amorphous SiO2 with 4.1 OH/nm², reaction [C7H17NO2Si]H* + Ru(EtCp)2 → [C7H17NO2Si]Ru(EtCp)* + EtCpH (Ru(EtCp)2 = bis(ethylcyclopentadienyl)ruthenium) at a full inhibitor layer of (3-aminopropyl)triethoxysilane (bound by APTES + H* → SiC7H18NO2* + C2H6O; 1.4 per nm²), less one molecule per cell,, in-plane cell area 1.45 nm² by r²SCAN+rVV10 (remark: an unconfirmed saddle; one patch of a glass that a learned potential made; the slab has a lower form) => Bader net atomic charge of the reacting N at the saddle point -1.05 e, Bader net atomic charge of the reacting H at the saddle point 0.29 e, Bader net atomic charge of the reacting Ru at the saddle point 0.79 e, Bader net atomic charge of the reacting C at the saddle point -0.12 e
amorphous form of InGaZnO4, O atom (bonded to 1 In and 2 Zn; 2.53 Å from the defect) at interstitial H (charge -1; as a hydroxyl; nearest metals Zn at 2.4 Å, Ga at 2.6 Å, In at 2.6 Å, In at 2.9 Å and Zn at 3.2 Å) by r2SCAN (remark: not checked against measurements; a learned potential made the glass; it may ionize in a larger cell; metals trap two of the electrons, and in HSE06 such forms are almost never as stable as charge +1; includes a lasting rearrangement of the glass; without the cell's charged background, about 0.2 eV higher per unit of positive charge; with the core hole its sign may differ) => initial-state O 1s core-level shift (CLS) from the mean O binding energy in the defect-free film -0.70 eV, initial-state O 1s core-level binding energy shift relative to the same atom in the defect-free structure 0.06 eV